Computed values

| Formula | Symmetry | expt. | Functional | Remark | Calculated bandgap energy [eV] |
|---|---|---|---|---|---|
| Li₃BiO₄ | P2/c, No. 13 | - | HSE06 | - | 3.08 |
| SrBi2Se4 | R-3m | - | HSE06 | - | 1.10 |
| K₂AuP | Cmcm, No. 63 | - | DD-r²SCANH with spin-orbit coupling | - | 1.79 |
| Tm2S3 | Pnma | Tm2S3 (cubic): band gap = 2.43 eV | HSE06 | 4f levels left out | 1.35 |
| La₆BO₆N₃ | Cmc2₁, No. 36 | - | HSE06 | - | 2.02 |
| AsTeS₂ | P1, No. 1 | - | an optimally tuned hybrid with spin-orbit coupling | - | 2.58 |
| ZnS | R3m, No. 160 | ZnS (zinc blende, F-43m): band gap = 3.7 eV | HSE06 | - | 3.38 |
| La₃Os | Pnma, No. 62 | - | r2SCAN | - | 0.00 |